Simulation summary

Task: estimate the PBEsol result for the band of the Si-N stretch of N bonded to two C and Si (mixed with the symmetric N-C stretch of CH3 bonded to N; motion of the slab's own bonds; one mode per cell) at the reacting site after the step SiMe3(NMe2) → SiMe3* + NMe2* on bare α-quartz SiO2(0001), closed by siloxane bridges (1.4 nm² cell) (remark: the product may have lower forms).
Answer: average interatomic distance in the bonds that stretch 1.725 Å